First-principles data

NiFe (P4/nmm, no. 129), (100)-oriented surface, film thickness 3.7 Å by vdW-DF-cx → N(E) within ~0.2 eV of E_F 1.282 states/eV per atom, spin polarization near the Fermi level -71.82 %, highest spin magnetic moment among all atomic sites 2.895 μB
BaLaNO (R3m, no. 160), Sr_{La}, 1/7 substitution by HSE06 (remark: doubtful) → net spin magnetization integrated over the cell 1 μB
Zn3SSeTe (Imm2, no. 44), (100)-oriented surface, film thickness 6.1 Å by PBEsol → surface energy 0.41 J m-2
MgVO3 (Cmcm), Se substituting for Mg, 1 in 8 by PBEsol → computed occupied-unoccupied gap 0.000 eV
SnGe11 (P1, no. 1), Sb_{Ge} (site 9 of 11), 1/33 substitution by GFN1-xTB (tight binding) → N(E) within ~0.4 eV of E_F 0.172 states/eV per atom
HfPd3Ga2 (P-3m1, no. 164), V_{Pd}^{0} (next to 7 Ga, 1 Hf and 6 Pd), 36-site supercell by r²SCAN+SOC → N(E) within ~0.4 eV of E_F 0.421 states/eV per atom
Ni9In2Sn (P4/mmm, no. 123) by SOGGA → N(E) within ~0.4 eV of E_F 1.255 states/eV per atom, highest spin magnetic moment among all atomic sites 0.000 μB
inverse Heusler Mn2CoAl (F-43m, no. 216) by PET-OMat-S (machine-learned potential) → cell volume per atom 11.6 Å³/atom
CaMgIn (Pnma) by HSE06 (remark: doubtful: it includes the strain energy of another functional's geometry) → formation enthalpy -0.36 eV atom⁻¹
gadolinium ditelluride (P4/nmm, no. 129), (100)-oriented surface, film thickness 4.4 Å by HSE06 → IP 5.81 eV
In4Al3P4As3 (P1, no. 1), V_{In}^{0} (site 1 of 4), 28-site supercell, all Δμ = 0 relative to the elemental phases by r2SCAN → E_form 4.32 eV
ordered Li2BaCd2Si0.5Ge1.5 (Cm, no. 8) by PBEsol → cell volume per atom 21.9 Å³/atom
MnFeSi4 (P4/mmm, no. 123), Pb_{Si} (next to 4 Mn and 1 Si), 1/36 substitution by SevenNet-0 (machine-learned potential) → energy of substitution 2.97 eV
PtAg3, (11-20) film, about 8 Å thick ({110} on the underlying cubic axes) by HSEsol → workfunction 4.29 eV
In2GaTe2Se (I4mm, no. 107) by PBEsol → bulk elastic modulus 53 GPa
La6SnSb (P4/mmm, no. 123) by HSE06 → N(E) within ~0.4 eV of E_F 1.005 states/eV per atom
Cs2CuMnCl6 (I4/mmm), neutral H interstitial, 30-atom cell by r²SCAN+rVV10 → net spin magnetization integrated over the cell 13 μB, highest spin magnetic moment among all atomic sites 4.371 μB
LaFe5Al7 (C2) by HSE06 → N(E) within ~0.4 eV of E_F 0.283 states/eV per atom, spin polarization near the Fermi level -22.03 %, highest spin magnetic moment among all atomic sites 2.935 μB
tetragonal yttrium disilicide, Al_{Si}, 1/20 substitution by HISS → N(E) within ~0.4 eV of E_F 0.346 states/eV per atom
Li5NbO5 (C2/c, no. 15), V_{Li}^{0} (site 1 of 3), 44-site supercell, all Δμ = 0 relative to the elemental phases by r2SCAN → E_form 4.84 eV
caesium magnesium bromide (P6_3/mmc, no. 194) by GW (G0W0 from r²SCAN) → computed direct band gap 6.531 eV
Ba2Au (I4/mcm, no. 140), (100)-oriented surface, film thickness 7.8 Å by PBEsol → N(E) within ~0.2 eV of E_F 0.784 states/eV per atom
La3FeAl3Si2 (P-62m, no. 189) by r²SCAN+rVV10 → cell volume per atom 21.4 Å³/atom
chromium thiochloride (P3m1, no. 156), free-standing 2D crystal, 2-layer by HSE06 → computed bandgap energy 2.42 eV
Ti8CoRhAl6 (P1, no. 1) by r²SCAN-L → computed bandgap energy 0.00 eV
Bi3Sb3Te8 (C2/m, no. 12) by SCAN → N(E) within ~0.4 eV of E_F 0.366 states/eV per atom
B1 yttrium monoantimonide, (001)-oriented surface, film thickness 9.2 Å by r2SCAN → surface energy 0.61 J m-2
CoTeI (P21/m), sheet, 1 layer by HSE06 → IP 5.40 eV
ordered In0.375Ga0.25Al0.375N (Cmm2, no. 35), V_{Ga}^{0} (site 1 of 2), 32-site supercell by r2SCAN (remark: doubtful: the cell, or its vacuum, may be too small for this result) → average outward displacement of the defect's nearest neighbors 0.564 Å, largest displacement of a host atom 0.875 Å
La2Cu3GaGe4 (P-4m2, no. 115), Ga_{Ge}^{0} (site 2 of 3), 30-site supercell by BEEF-vdW → N(E) within ~0.4 eV of E_F 0.296 states/eV per atom
PbSnPo2 (R-3m, no. 166), (11-20)-oriented surface, film thickness 4.6 Å by r2SCAN → surface energy 0.18 J m-2
SrCo6S8 (R-3, no. 148), V_{S}^{0} (4-fold site), 30-site supercell, all Δμ = 0 relative to the elemental phases by r2SCAN → E_form 2.52 eV